Calculated properties

Zn<sub>2</sub>AgSc [No. 225], Hf<sub>Sc</sub>, site fraction 1/8
functional: DFT (r2SCAN)
lattice constant a: 6.397 Å
average distance from the impurity site to the 8 nearest atoms: 2.764 Å
relative change in volume per atom: -0.069 %

germanium diselenide (GeSe<sub>2</sub>) [No. 122], Pb<sub>Ge</sub>, site fraction 1/10
functional: DFT (r2SCAN)
lattice constant a: 5.969 Å
c-axis lattice parameter: 9.711 Å
average distance from the impurity site to the 4 nearest atoms: 2.649 Å
relative change in volume per atom: 2.241 %

NbHf<sub>4</sub>TiC<sub>6</sub> [No. 156], N<sub>C</sub> (site 1 of 6), site fraction 1/24
functional: DFT (r2SCAN)
lattice constant a: 3.227 Å
c-axis lattice parameter: 15.78 Å
average distance from the impurity site to the 6 nearest atoms: 2.308 Å
relative change in volume per atom: -0.285 %

NiPt<sub>3</sub>Fe<sub>4</sub> [No. 123], Cu<sub>Pt</sub> (site 2 of 2), with 8.33% copper
functional: DFT (r2SCAN)
lattice constant a: 2.687 Å
c-axis lattice parameter: 14.61 Å
average distance from the impurity site to the 12 nearest atoms: 2.669 Å
relative change in volume per atom: -0.822 %

cinnabar-type cadmium telluride, Sc<sub>Cd</sub>, site fraction 1/12
functional: DFT (PBEsol)
lattice constant a: 4.514 Å
c-axis lattice parameter: 10.40 Å
average distance from the impurity site to the 4 nearest atoms: 2.828 Å
relative change in volume per atom: 0.591 %

InAuBa<sub>2</sub>O<sub>4</sub> [No. 123], Co<sub>Au</sub>, site fraction 1/4
functional: DFT (r2SCAN)
lattice constant a: 4.164 Å
c-axis lattice parameter: 8.425 Å
average distance from the impurity site to the 2 nearest atoms: 1.764 Å
relative change in volume per atom: -1.028 %

PdLaGeP [No. 129]
functional: DFT (r2SCAN)
lattice constant a: 4.222 Å
c-axis lattice parameter: 9.647 Å
density ρ: 6.740 g/cm³
mean nearest-neighbor separation: 2.523 Å
shortest interatomic distance: 2.305 Å

Sr2SnO4 [P42/ncm], Mo substituting for Sn, 1 in 4
functional: DFT (r2SCAN)
lattice constant a: 5.758 Å
c-axis lattice parameter: 12.48 Å
average distance from the impurity site to the 6 nearest atoms: 2.033 Å
relative change in volume per atom: -0.649 %